1. delta-AuSn [P63/mmc, #194], (10-10) slab, 15.3 Å thick: PET-OMAD-S (machine-learned potential) surface energy 0.66 J/m²
2. Pt3Au2Ag [Amm2, #38]: EAM (force field) (remark: without LO-TO splitting) highest zone-center phonon 175 cm⁻¹
3. Mg3ZnO4 [P4/mmm], (110) surface, 6.3 Å film: r2SCAN meta-GGA ionization energy 4.92 eV
4. TaC [P63mc], N substituting for C (site 1 of 2), 1 in 16: DFT (PBE) density of states within about 0.4 eV of the Fermi level 0.383 states/eV per atom
5. CoNiSi2 [Pmc21, #26], (010) slab, 11.5 Å thick: DFT (PBE) surface energy 2.99 J/m²
6. ordered NiGe0.5Si0.5 [Pmn21, #31], (100) slab, 8.4 Å thick: DFT (PBEsol) mean distance to the nearest neighbour 2.274 Å, distance between the film's outermost nuclei 6.822 Å, shortest distance between two atoms 2.226 Å
7. SnO2 [P63mc, #186], two-dimensional crystal, 1-layer-thick film: r2SCAN+D3(BJ) ionization energy 8.74 eV; vs experiment: SnO2 (P42/mnm): ionisation energy = 8.6 eV
8. In, (111) thin film, ~10 Å thick, outermost In replaced by Pb: DFT (PBE) (remark: doubtful) density of states within about 0.2 eV of the Fermi level 0.457 states/eV per atom
9. Ga4TeSeS2 [P3m1], Br substituting for Se, 1 in 4: PBE+D3(BJ) substitution energy 0.77 eV
10. TaMoSe4 [P-6m2], P substituting for Se (next to 3 Ta), 1 in 16: PET-MAD-S 1.6 (machine-learned potential) (remark: doubtful: it includes the strain energy of another functional's geometry) substitution energy 1.12 eV
11. CdBeSeTe [P3m1, #156], (11-20) slab, 12.5 Å thick: PBE+D3(BJ) ionization energy 5.50 eV
12. β-SrSi2 [I41/amd, #141], (110) slab, 4.7 Å thick: r2SCAN meta-GGA density of states within about 0.2 eV of the Fermi level 0.360 states/eV per atom